rev-vdW-DF2//r2SCAN+rVV10 run on amorphous Si3N4 with 4.3 NH2 and 4.3 NH per nm², reaction N-H* + MoCl5 → N-MoCl4* + HCl at a full inhibitor layer of butyltrihydroxysilane (bound by Si(nBu)(OH)3 + NH2* → SiC4H11O3* + NH3; 3.4 per nm²), 1.16 nm² cell (remark: not checked against measurements; a higher saddle may lie on the way; from a constrained structure, not a true saddle; its edge-sharing tetrahedra may be unusually reactive; one patch of a glass that a learned potential made; the slab has a lower form) finished: apparent activation energy relative to the separated reactants = 2.50 eV, increase in TS energy caused by the inhibitor, relative to the uninhibited surface, each at its best site = 3.34 eV
transition-state theory on optB88-vdW//r2SCAN+rVV10 run on non-crystalline HfO2 with an areal fluorine density of 6.7 atoms nm⁻², reaction [C4H9S]* + Ru(tmm)(CO)3 → [C4H9S]Ru(tmm)(CO)2* + CO (Ru(tmm)(CO)3 = tricarbonyl(trimethylenemethane)ruthenium) at a full inhibitor layer of butanethiol (bound by BuSH + F* → C4H9S* + HF; 4.2 per nm²), 1.19 nm² supercell, gas pressure 10 Pa (remark: not checked against measurements; an unconfirmed saddle; one patch of a glass that a learned potential made; the slab has a lower form; with estimated vibrations) finished: common logarithm of the net per-site reaction rate in s⁻¹ at 150 °C, competition from other reactions ignored = -17.9, common logarithm of the net per-site reaction rate in s⁻¹ at 250 °C, competition from other reactions ignored = -14.7, common logarithm of the net per-site reaction rate in s⁻¹ at 350 °C, competition from other reactions ignored = -12.5
transition-state theory on HSE06-D3(BJ)//r2SCAN+rVV10 run on amorphous SiO2 with 4.1 OH/nm², reaction O-H* + Ru(EtCp)2 → O-Ru(EtCp)* + EtCpH (Ru(EtCp)2 = bis(ethylcyclopentadienyl)ruthenium) at a full inhibitor layer of benzotriazole (bound by benzotriazole + OH* → C6H4N3* + H2O; 2.1 per nm²), 1.45 nm² supercell, gas pressure 10 Pa (remark: not checked against measurements; one patch of a glass that a learned potential made; the separated products may be too high; the slab has a lower form; with estimated vibrations) finished: log10(k_des/s⁻¹) of the gaseous product at 250 °C = 11.1
transition-state theory on rev-vdW-DF2//r2SCAN+rVV10 run on clean (0001) surface of ruthenium, reaction Ru(EtCp)2 → C14H17Ru* + H* (by C-H scission; Ru(EtCp)2 = bis(ethylcyclopentadienyl)ruthenium) at a full inhibitor layer of octylphosphonic acid (bound by OctPO3H2 → PC8H18O3* + ½ H2; 5.7 per nm²), less one molecule per cell,, 1.57 nm² supercell, gas pressure 10 Pa (remark: not checked against measurements; from a constrained structure, not a true saddle; the reference layer relaxed to a lower form; with estimated vibrations) finished: activation energy of the reaction from the adsorbed state, from the local Arrhenius slope at 250 °C = 3.56 eV, log10 of the surface reaction rate constant relative to the adsorbed state, k in s⁻¹, T = 250 °C = -21.4, log10 of the reactive uptake coefficient at 250 °C = -34.9
r2SCAN+rVV10 run on Cu2O(100) with 5.6 bridging OH per nm² (a model of copper's native oxide), carrying the product of Mo(C6H6)2 → C12H11Mo* + H* (by C-H scission), H2 adsorbed, 1.43 nm² cell (remark: not checked against measurements; the precursor's own reaction is doubtful) finished: adsorption energy of the intact molecule, negative when bound = -0.11 eV
transition-state theory on optB88-vdW//r2SCAN+rVV10 run on pristine (100) surface of TiN, reaction SiH3(NSi2H6) → SiH2(NSi2H6)* + H*, 1.16 nm² supercell, gas pressure 10 Pa (remark: r2SCAN+rVV10 missed its lab check on sticking probabilities) finished: log10 of the surface reaction rate constant relative to the adsorbed state, k in s⁻¹, T = 250 °C = 3.9, log10(k_rev/s⁻¹) at 250 °C = 9.7, log10 of the reactive uptake coefficient at 250 °C = -2.0
transition-state theory on optB88-vdW//r2SCAN+rVV10 run on a-MoO3 with 4.1 OH/nm² (Mo native oxide model), MoO2Cl2 adsorbed on a full inhibitor layer of pyridine (bound by pyridine → C5H4N* + H*; 2.0 per nm²), 1.46 nm² surface unit cell (remark: not checked against measurements; a structure isn't fully relaxed; its electronic state is in doubt; one patch of a glass that a learned potential made; with estimated vibrations) finished: Arrhenius desorption activation energy of the intact molecule at 400 °C = 1.77 eV, 250 °C rate constant for desorption as the intact molecule, as log10(k/s⁻¹) = 0.6, 400 °C rate constant for desorption as the intact molecule, as log10(k/s⁻¹) = 4.4, 550 °C rate constant for desorption as the intact molecule, as log10(k/s⁻¹) = 6.8
transition-state theory on r2SCAN+rVV10 run on amorphous Al2O3 with 7.2 OH per nm², reaction [C7H5O2]* + MoCl5 → Cl* + [C7H5O2]MoCl4* at a full inhibitor layer of benzoic acid (bound by PhCOOH + OH* → C7H5O2* + H2O; 4.5 per nm²), 1.11 nm² cell, gas at 10 Pa (remark: not checked against measurements; from a constrained structure, not a true saddle; one patch of a glass that a learned potential made; the final products' energy is unknown; the slab has a lower form; with estimated vibrations) finished: common logarithm of the net per-site reaction rate in s⁻¹ at 250 °C, competition from other reactions ignored = -35.8, common logarithm of the net per-site reaction rate in s⁻¹ at 400 °C, competition from other reactions ignored = -28.4, common logarithm of the net per-site reaction rate in s⁻¹ at 550 °C, competition from other reactions ignored = -23.6
transition-state theory on optB88-vdW//r2SCAN+rVV10 run on bare C54-TiSi2(001), H2O adsorbed on a full inhibitor layer of butanethiol (bound by BuSH → C4H9S* + H*; 5.1 per nm²), 1.57 nm² cell, gas at 10 Pa (remark: r2SCAN+rVV10 missed its lab check on layers' densities and losses; the slab has a lower form) finished: log10 θeq of the intact molecule at 250 °C, neglecting reactions = -9.2
optB88-vdW//r2SCAN+rVV10 run on clean (110) surface of molybdenum, reaction MoCl5 → MoCl5* (between the inhibitors) at a full inhibitor layer of hexanethiol (bound by HexSH → C6H13S* + ½ H2; 5.9 per nm²), less one molecule per cell,, 1.54 nm² surface unit cell (remark: not checked against measurements; the inhibitors move aside, over an unknown barrier; the reference layer relaxed to a lower form; the top may be a constrained point on the way into the layer) finished: apparent activation energy relative to the separated reactants = -1.01 eV
HSE06-D3(BJ)//r2SCAN+rVV10 run on hexagonal-phase La2O3(0001) hydroxylated to 10.0 OH groups/nm², reaction Ru(tmm)(CO)3 → RuC7H6O3* (in which the surface's O-H bond parts; Ru(tmm)(CO)3 = tricarbonyl(trimethylenemethane)ruthenium), 1.20 nm² surface unit cell (remark: r2SCAN+rVV10 missed its lab check on barriers; includes a rearrangement of the surface; the slab has a lower form; the surface has many forms, and lower ones may exist) finished: ETS − EIS, with the adsorbed state as initial state (IS) = 0.71 eV
transition-state theory on r2SCAN+rVV10 run on amorphous Si2N2O surface model with NH2, OH and NH groups at respective areal densities of 1.7, 3.4 and 3.4 nm⁻², reaction O-[C3H9Si]* + Hf(NMe2)4 → O-Hf(NMe2)3* + [C3H9Si]NMe2 (Hf(NMe2)4 = tetrakis(dimethylamido)hafnium) at a full inhibitor layer of (dimethylamino)trimethylsilane (bound by SiMe3(NMe2) + H* → SiC3H9* + C2H7N; 2.5 per nm²), less one molecule per cell,, 1.18 nm² supercell, gas pressure 10 Pa (remark: not checked against measurements; from a constrained structure, not a true saddle; its edge-sharing tetrahedra may be unusually reactive; one patch of a glass that a learned potential made; the slab has a lower form; with estimated vibrations) finished: common logarithm of the net per-site reaction rate in s⁻¹ at 150 °C, competition from other reactions ignored = -27.0, common logarithm of the net per-site reaction rate in s⁻¹ at 250 °C, competition from other reactions ignored = -23.1, common logarithm of the net per-site reaction rate in s⁻¹ at 350 °C, competition from other reactions ignored = -20.5
transition-state theory on HSE06-D3(BJ)//r2SCAN+rVV10 run on amorphous Ta2O5 with 4.7 OH per nm², reaction O-H* + SiMe3(NMe2) → O-SiMe3* + HNMe2 (SiMe3(NMe2) = (dimethylamino)trimethylsilane), 1.27 nm² cell, gas at 10 Pa (remark: r2SCAN+rVV10 missed its lab check on sticking probabilities; a lower path may exist; one patch of a glass that a learned potential made; the slab has a lower form) finished: common logarithm of the net per-site reaction rate in s⁻¹ at 150 °C, competition from other reactions ignored = 4.2, common logarithm of the net per-site reaction rate in s⁻¹ at 250 °C, competition from other reactions ignored = 3.3, common logarithm of the net per-site reaction rate in s⁻¹ at 350 °C, competition from other reactions ignored = 2.3, common logarithm of the net per-site reaction rate in s⁻¹ at 450 °C, competition from other reactions ignored = 1.5
transition-state theory on optB88-vdW//r2SCAN+rVV10 run on bare cubic TaN(100), distorted, HfCl4 adsorbed on a full inhibitor layer of aniline (bound by aniline → C6H6N* + ½ H2; 3.9 per nm²), less one molecule per cell,, 1.54 nm² cell, gas at 10 Pa (remark: not checked against measurements; its electronic state is in doubt; the ideal slab's distortion is peculiar to this cell; with estimated vibrations) finished: log10 θeq of the intact molecule at 250 °C, neglecting reactions = 0.0
transition-state theory on rev-vdW-DF2//r2SCAN+rVV10 (no better than guessing on published processes) run on 1 ML fcc-hollow H on Co(0001) versus amorphous SiO2 terminated by 4.1 OH per nm², initial uptake of tricarbonyl(trimethylenemethane)ruthenium with no inhibitor, P_prec = 10 Pa (remark: this method missed its lab check on sticking probabilities; first steps on ideal surfaces, not a film's selectivity; one patch of a glass that a learned potential made; the limits are for a further step that takes 1 s or no time; the reference surface relaxed to a lower form; the slab has a lower form; this approach missed its lab check on selectivity; uptake on H-covered Co may be too low) finished: lower limit of the decimal logarithm of the uptake rate on Co covered with H relative to that on SiO2 at 250 °C = -15.5, lower limit of the decimal logarithm of the uptake rate on Co covered with H relative to that on SiO2 at 350 °C = -13.4, upper limit of the decadic logarithm of the H-covered Co/SiO2 uptake rate ratio at 250 °C = -13.1, upper limit of the decadic logarithm of the H-covered Co/SiO2 uptake rate ratio at 350 °C = -9.4
r2SCAN+rVV10 run on disordered RuO2 layer on Ru(0001), with 3.8 OH per nm² (a model of ruthenium's native oxide), reaction MoO2Br2 → MoO2Br* + Br*, 1.57 nm² cell (remark: this method missed its lab check on barriers; includes a change of the surface's moments; one patch of a glass that a learned potential made; the adsorbed molecule has a nearly broken bond; the saddle may be that of another motion) finished: ETS − EIS, with the adsorbed state as initial state (IS) = 1.36 eV